DFT results

YBiIn2O6 in No. 146 was studied in r2SCAN+rVV10, where its calculated least direct gap equals 3.32 eV. CoZn2In in No. 63 was studied in DFT-r2SCAN, where its largest atomic moment equals 1.26 μB, its magnetisation equals 0.00 T, its size of the spin polarisation at Fermi level equals 0.00 % and its lead of parallel spins over the best other order equals -12 meV per magnetic atom. Within r2SCAN+rVV10, InSnSiN3 in No. 173 is found to have a net moment of 0.00 μB per atom. BaYCuO3 in No. 12 was studied in DFT-r2SCAN, where its net moment equals 0.00 μB per atom.